DFT results

Q: What does r²SCAN+rVV10 give for Zn$_2$(Se$_2$O$_4$)(SeO$_3$) (space group P1)?
A: The theoretical minimum direct band gap is 2.65 eV.